Formula & Symmetry & System & Method & Remark & Result \\
\hline
hydroxylated (101) surface of α-cristobalite SiO2, 4.9 OH nm⁻², all single silanols & - & reaction O-WCl4* + SiH4 → O-WHCl3* + SiH3Cl (ligand swap with a co-reactant; following O-H* + WCl5 → O-WCl4* + HCl; the grafted W is bonded to one O and one OH of the surface), 1.63 nm² cell & r2SCAN+rVV10 & not checked against measurements & E_ads before reaction (negative = bound) -0.30 eV; ΔE_rxn from the separated reactants to the separated products 0.30 eV; E_rxn at the most stable site found (separated products vs. separated reactants) 0.22 eV; reaction energy to the adsorbed product state, referenced to the separated reactants, before desorption -0.10 eV; product desorption energy 0.41 eV \\
La2Zn5Sn intermetallic & Cmcm, no. 63 & r2SCAN structure, axes a < c < b & r2SCAN + SOC & - & G/A (ballistic) across (111) 0.332 ×10¹⁵ S/m² \\
gaseous PbOF2 & - & name: difluorooxolead & PBE0-D3(BJ)//ωB97X-D3(BJ) & not checked against measurements; not a one-electron transition, so may not be a spectrum's first strong band & vertical photodetachment energy of the anion 4.49 eV \\
gas-phase reaction GaH2(OEt) → GaH3 + MeCHO & - & - & ωB97M-V//PBE0-D3(BJ) & not checked against measurements; the saddle lies below the separated products & single-step enthalpy barrier at 298 K 121.9 kJ/mol; ΔG‡ (298 K, 1 bar), one step 124 kJ/mol; ΔG‡ (500 K, 1 bar), one step 125 kJ/mol; ΔG‡ (700 K, 1 bar), one step 126 kJ/mol \\
splitting of a free LuBr2 molecule into neutral LuBr and Br fragments & - & - & PBE0-D3(BJ)//ωB97X-D3(BJ) & not checked against measurements & bond dissociation energy D_0 3.94 eV \\
OH-terminated amorphous HfO2 (6.7 OH nm⁻²) & - & inhibitor layer of pyrrole (bound by pyrrole + OH* → C4H4N* + H2O), 1.19 nm² cell & r2SCAN+rVV10 & this method missed its lab check on layers' densities and losses; one patch of a glass that a learned potential made & ΔE per molecule added, θ = 0 → 0.8 nm⁻² 0.16 eV; ΔE per molecule added, θ = 0.8 → 1.7 nm⁻² 0.52 eV; ΔE per molecule added, θ = 1.7 → 2.5 nm⁻² 0.59 eV \\
4H-SiC & P63mc, no. 186 & Sb_Si defect, 4H polytype, hexagonal (h) Si site, charge +1, no free-carrier scattering, 1e20 defects/cm³, averaged over directions & HSE06 (partly with r2SCAN force constants) + T-matrix and Boltzmann transport & the same calculation in r2SCAN missed its lab check on dopants that give free carriers; the defect's scattering is probably a little low; from a small supercell, whose images affect the defect strongly & lattice thermal conductivity κ_L at room temperature including only the force-constant perturbation of the defect 399 W m-1 K-1 \\
polar orthorhombic (Pca21) ZrO2 with La on 6.25% of the cation sites and compensating vacancies on 1.56% of the O sites & - & (001) film at -2% biaxial strain, one quasi-random Zr30La2O63 cell, single domain, axis 1 the long one and 3 along the polarization as counted from fluorite & r2SCAN+rVV10 & not checked against measurements; functionals disagree widely & d33,f along the film normal -2.61 pm/V \\
Ni adatom on free-standing single-layer 1T-PtSe2 with a V_Pt monovacancy & - & - & rev-vdW-DF2 on r2SCAN+rVV10 geometries & the same calculation in r2SCAN+rVV10 missed its lab check; a much deeper state that heals the lattice may be missing; a lower state that displaces an atom of the sheet isn't counted & adsorption energy at the most stable site, relative to the isolated atom (positive = bound) 4.74 eV \\
c-Si & - & nearest-neighbor Ga_Si–Bi_Si pair, charge 0, atom: Ga with 3 Si at 2.36 Å and 1 Bi at 2.67 Å, part of the defect & HSE06 ΔSCF on r2SCAN geometries & such values missed their lab check, which had only other elements; one k-point can split like atoms by about 0.3 eV & Ga 2p binding energy minus that of gallium substituting for silicon in charge state -1 0.69 eV \\
gas-phase dissociative electron attachment e⁻ + Mo(EtCp)(CO)2 → Mo(CO)2 + EtCp⁻ & - & - & PBE0-D3(BJ)//ωB97X-D3(BJ) & not checked against measurements; a ground state's spin is unsure & 0 K thermochemical threshold energy 2.70 eV \\
a-InGaZnO4 (low density, 5.24 g/cc) & - & O atom (bonded to 2 In and 2 Zn at 1.90 to 2.34 Å), defect-free, quenched sample 8 & HSE06 on r2SCAN geometries & such values missed their lab check; a learned potential made the glass & ¹⁷O quadrupole coupling constant (C_Q) -3.32 MHz \\